Calculated properties

At the the study of doping limits (r²SCAN, against HSE06's band edges) level, orthorhombic GaZn₂O₂N (space group Cmc2₁) shows a p-type doping limit above the valence-band top of 2.26 eV and a n-type doping limit below the conduction-band bottom of -0.73 eV.

At the the study of doping limits (r²SCAN, against HSE06's band edges) level, pseudobrookite TiSc₂O₅ shows a p-type doping limit above the valence-band top of 2.40 eV and a n-type doping limit below the conduction-band bottom of 0.62 eV.

At the the study of doping limits (r²SCAN+rVV10, against HSE06's band edges) level, orthorhombic SrNa₂I₄ (space group Cmmm) shows a p-type doping limit above the valence-band top of 0.95 eV and a n-type doping limit below the conduction-band bottom of 0.11 eV.

At the the study of doping limits (r²SCAN+rVV10, against HSE06's band edges) level, monoclinic Cd₂Hg₂MgTe₅ (space group Cm) shows a p-type doping limit above the valence-band top of -0.01 eV, a n-type doping limit below the conduction-band bottom of -0.09 eV and a higher doping limit of -0.01 eV.

At the the study of doping limits (r²SCAN, against HSE06's band edges) level, rhombohedral TmPr₃O₆ (space group R3̄) shows a p-type doping limit above the valence-band top of 0.63 eV.

According to the study of doping limits (r²SCAN, against HSE06's band edges), orthorhombic ScBiO₄ (space group Cmmm) has a p-type doping limit above the valence-band top of 1.32 eV and a n-type doping limit below the conduction-band bottom of -0.54 eV.

At the the study of doping limits (r²SCAN, against HSE06's band edges) level, triclinic CdAg₂GeTe₃Se (space group P1) shows a p-type doping limit above the valence-band top of 0.16 eV and a n-type doping limit below the conduction-band bottom of 0.188 eV.

According to the study of doping limits (r²SCAN+rVV10, against HSE06's band edges), cubic HgMg₃Te₄ (space group P4̄3m) has a p-type doping limit above the valence-band top of 0.36 eV and a n-type doping limit below the conduction-band bottom of 0.03 eV.

According to the study of doping limits (r²SCAN+rVV10, against HSE06's band edges), orthorhombic SiAsS (space group Pnna) has a p-type doping limit above the valence-band top of 0.20 eV and a n-type doping limit below the conduction-band bottom of 0.62 eV.

According to the study of doping limits (r²SCAN, against HSE06's band edges), double perovskite CaBa₂TeO₆ has a p-type doping limit above the valence-band top of 0.81 eV.

According to the study of doping limits (r²SCAN+rVV10, against HSE06's band edges), orthorhombic SnCu₂Tl₂S₄ (space group Ibam) has a p-type doping limit above the valence-band top of 0.22 eV.

According to the study of doping limits (r²SCAN+rVV10, against HSE06's band edges), monoclinic ZrSeS₂ (space group P2₁/m) has a p-type doping limit above the valence-band top of -1.01 eV.

At the the study of doping limits (r²SCAN+rVV10, against HSE06's band edges) level, orthorhombic InBiTe (space group Pbam) shows a p-type doping limit above the valence-band top of -0.18 eV and a n-type doping limit below the conduction-band bottom of -0.31 eV.

According to the study of doping limits (r²SCAN, against HSE06's band edges), trigonal ScGeO₃ (space group P3̄1m) has a p-type doping limit above the valence-band top of 1.67 eV and a n-type doping limit below the conduction-band bottom of 0.78 eV.

At the the study of doping limits (r²SCAN, against HSE06's band edges) level, delafossite AgScO2 (space group R-3m) shows a p-type doping limit above the valence-band top of -0.58 eV and a n-type doping limit below the conduction-band bottom of 1.07 eV.

At the the study of doping limits (r²SCAN+rVV10, against HSE06's band edges) level, stannite SnBeCu₂Se₄ shows a p-type doping limit above the valence-band top of -0.13 eV, a n-type doping limit below the conduction-band bottom of 0.16 eV and a higher doping limit of 0.16 eV.

At the the study of doping limits (r²SCAN, against HSE06's band edges) level, monoclinic TaLaCa₂O₆ (space group P2₁) shows a p-type doping limit above the valence-band top of 2.05 eV, a n-type doping limit below the conduction-band bottom of 1.29 eV and a lower doping limit of 1.29 eV.

According to the study of doping limits (r²SCAN+rVV10, against HSE06's band edges), tetragonal ZnCu₂SiTe₄ (space group I4̄) has a p-type doping limit above the valence-band top of -0.11 eV and a n-type doping limit below the conduction-band bottom of 0.849 eV.

According to the study of doping limits (r²SCAN, against HSE06's band edges), zinc-blende ZnSe (space group F4̄3m) has a p-type doping limit above the valence-band top of -0.47 eV, a n-type doping limit below the conduction-band bottom of -0.15 eV and a higher doping limit of -0.15 eV.

At the the study of doping limits (r²SCAN+rVV10, against HSE06's band edges) level, Al5As3Se3 (space group Cm) shows a p-type doping limit above the valence-band top of 1.16 eV and a n-type doping limit below the conduction-band bottom of 0.01 eV.

At the the study of doping limits (r²SCAN, against HSE06's band edges) level, rhombohedral ZrMgO₃ (space group R3̄) shows a p-type doping limit above the valence-band top of 2.26 eV and a n-type doping limit below the conduction-band bottom of 0.90 eV.